First-principles data

compound, space group, method, calculated least direct gap [eV]
KCeCoS3, "Cmcm, no. 63", HSE06, 1.20